Computed values

PBEsol run on tin telluride (SnTe) in P-3m1, neutral point defect F(i), 36-atom supercell finished: average DOS within approximately ±0.4 eV of the Fermi level = 0.212 states/eV per atom
PBEsol run on CaNb3O8 in P1 (remark: doubtful: it relaxed to a cell whose proportions differ from the given one's by over 8%) finished: average DOS within approximately ±0.4 eV of the Fermi level = 0.266 states/eV per atom
AM05 run on Pd2Al in Pnma, Au substituting for Al, 1 in 8 finished: average DOS within approximately ±0.4 eV of the Fermi level = 0.367 states/eV per atom
optB88-vdW run on HfZrInAl in P4mm finished: average DOS within approximately ±0.4 eV of the Fermi level = 0.679 states/eV per atom
PBEsol run on CaLaZnIn in F-43m, point defect Cd(In), 1/8 substitution finished: average DOS within approximately ±0.4 eV of the Fermi level = 0.629 states/eV per atom
r²SCAN-L run on Ca2PdPtAu2Al4 in Amm2 finished: average DOS within approximately ±0.4 eV of the Fermi level = 0.478 states/eV per atom, ΔE_mix vs. I4mm CaPtAuAl2 and I4mm CaPdAuAl2 = -0.670 meV per atom
r2SCAN run on CaHf4S8 in R-3m, point defect Ti(Hf) (site 1 of 2), 1/8 substitution finished: average DOS within approximately ±0.4 eV of the Fermi level = 0.348 states/eV per atom
SG4 run on Ca6AuZn5 in C2/m, In substituting for Zn (next to 8 Ca), 1 in 15 finished: average DOS within approximately ±0.4 eV of the Fermi level = 0.626 states/eV per atom
r2SCAN run on NpAs2 in P4/nmm, neutral As interstitial, 24-atom cell finished: average DOS within approximately ±0.4 eV of the Fermi level = 0.669 states/eV per atom, spin polarisation of the electronic states near the Fermi level = 49.66 %, total spin moment per cell = 27.2 Bohr magnetons, maximum atom-resolved spin moment = 3.418 Bohr magnetons
PBEsol run on SrPtAl2Si in Fmm2 finished: average DOS within approximately ±0.4 eV of the Fermi level = 0.352 states/eV per atom
r2SCAN run on Ca2ZnCu11Ge4 in I4/mmm finished: average DOS within approximately ±0.4 eV of the Fermi level = 0.283 states/eV per atom
GAM run on La2Au3CuAl4 in P-4m2 finished: average DOS within approximately ±0.4 eV of the Fermi level = 0.627 states/eV per atom
MS1 run on molybdenum mononitride (MoN) in P31c, point defect As(Mo) (site 1 of 2), 1/24 substitution finished: average DOS within approximately ±0.4 eV of the Fermi level = 0.387 states/eV per atom
HSE06 run on Hf2CSe in R3m, point defect Sn(Hf) (site 1 of 2), 1/14 substitution finished: average DOS within approximately ±0.4 eV of the Fermi level = 0.173 states/eV per atom
HISS run on Ba2AgGa4Ge3 in C222, point defect Li(Ga) (site 1 of 3), 1/12 substitution finished: average DOS within approximately ±0.4 eV of the Fermi level = 0.242 states/eV per atom
BLYP run on BaScV2O8 in P-3m1 finished: average DOS within approximately ±0.4 eV of the Fermi level = 0.616 states/eV per atom, spin polarisation of the electronic states near the Fermi level = -33.73 %, maximum atom-resolved spin moment = 0.149 Bohr magnetons